Calculated properties

compound & symmetry & system & method & remark & DOS near E$_F$ (about ±0.2 eV) [states/eV per atom] \\
\hline
Ge1 Mg2 S4 Zn1 & P4mm & +4.5% [100]/[001] shear strain & DFT (LDA) & doubtful: the cells may differ in a second way, such as a distortion that only some of them made, so their differences needn't come from the stated change & 0.042 \\